With DFT-r2SCAN, we obtain for IrCoNi2Al4 [Cm] a density of 8.083 g/cm³, a mean distance to the nearest neighbour of 2.482 Å, a lattice constant a of 8.229 Å, a lattice constant b of 5.789 Å, a lattice constant c of 9.143 Å and a β of the conventional cell of 116.0 °. With DFT-PBEsol, we obtain for Rh3Pt [I4/mmm] a density of 15.07 g/cm³, a mean distance to the nearest neighbour of 2.693 Å, a lattice constant a of 3.814 Å, a lattice constant c of 15.27 Å and a mean distance from the Rh site to its 12 nearest neighbours of 2.697 Å. Calculations on Co3Ru2Cu2 [C2/m] with DFT-PBEsol yield a density of 10.41 g/cm³, a mean distance to the nearest neighbour of 2.459 Å, a lattice constant a of 10.94 Å, a lattice constant b of 2.551 Å, a lattice constant c of 6.208 Å and a β of the conventional cell of 111.3 °. With DFT-r2SCAN, we obtain for Sr6AlInO2 [Fm-3m] ((001) biaxial strain, ε = +0.75%) a density of 4.134 g/cm³, a mean distance to the nearest neighbour of 2.807 Å, a shortest distance from O to its first shell of neighbours of 2.569 Å, a longest distance from O to its first shell of neighbours of 2.614 Å and a strain normal to the (001) plane of -0.976 %.